Simulation summary

HSE06+D3 predicts that Ga2 Hg1 Se3 (space group No. 12) (temperature: 300, grain: 20) has a lattice thermal conductivity along c at 300 K by the Boltzmann equation in HSE06 of 1.50 W/(m K).
r²SCAN's bands fitted to HSE06's (with spin-orbit coupling) predicts that chalcopyrite MgSnP2 has a band gap of the bands used, in HSE06 with spin-orbit coupling of 2.24 eV.
Meep, on r²SCAN predicts that TiW3P4 (space group Pm) has a contrast of the mask's dense lines of 96.3 % and a mask's difference in best focus between two pitches of 5.5 nm.
r²SCAN gives Cu2ZnSiTe2S2 (space group Fmm2) a lattice thermal conductivity in its best direction at 300 K by the Boltzmann equation in r2SCAN of 5.58 W/(m K).
r²SCAN gives Lu1 O4 Y1 (space group No. 8) a highest vibration at Γ, without the longitudinal shift of 909 cm⁻¹, a strongest Raman line between 700 and 1400 cm⁻¹ of 909 cm⁻¹, a scattering efficiency of the strongest Raman line between 700 and 1400 cm⁻¹ of 538.3 10⁻⁹ per cm and steradian, a share of the strongest Raman line between 700 and 1400 cm⁻¹ in the spectrum's area of 59 % and a scattering efficiency of all the Raman lines between 700 and 1400 cm⁻¹, longitudinal ones aside of 538.3 10⁻⁹ per cm and steradian.
r²SCAN+rVV10 predicts that Al1 Cd1 Sb1 Te1 (space group No. 160) has a lattice thermal conductivity along a at 300 K by the Boltzmann equation in r2SCAN of 9.03 W/(m K), a lattice thermal conductivity along b at 300 K by the Boltzmann equation in r2SCAN of 9.03 W/(m K), a lattice thermal conductivity along c at 300 K by the Boltzmann equation in r2SCAN of 6.47 W/(m K), a free path beyond which half of the heat is carried at 300 K by the Boltzmann equation in r2SCAN of 53.0 nm, a mean lattice thermal conductivity with one isotope of each element at 300 K by the Boltzmann equation in r2SCAN of 8.33 W/(m K) and a share of the heat-carrying phonons' scattering that is by four-phonon collisions at 300 K by the Boltzmann equation in r2SCAN of 21.6 %.
r²SCAN0 gives Ba4 O9 Pt3 (space group No. 1) an electronic permittivity of 4.40, a lowest optical vibration at Γ of 47 cm⁻¹ and a highest vibration at Γ, with the longitudinal shift of 688 cm⁻¹.
r²SCAN, with independent particles gives TiMo (space group Pm-3m) a film's extinction coefficient k at 193 nm of 2.68, a film's refractive index n at 193 nm of 0.78 and a thickness for an optical density of 3 at 193 nm of 42 nm.